We ran r²SCAN molecular dynamics on the recoil ejection of MoCl2 from the surface of Cl/Mo(110) at a coverage of 4.8 atoms/nm² (single trajectory, E_recoil = 9.885 eV, whole-group kick of MoCl2 (shared ligands counted) outward along the surface normal, 10 Mo-Mo + 4 Cl-Mo anchoring bonds, Mo depth 1.82 Å below the highest atom, 0.84 nm² cell at 0 K) and found that its E_k of MoCl2 normal to the surface (t = 197.96 fs) is 0.61 eV and its E_k of MoCl2 normal to the surface (t = 264.94 fs) is 0.40 eV.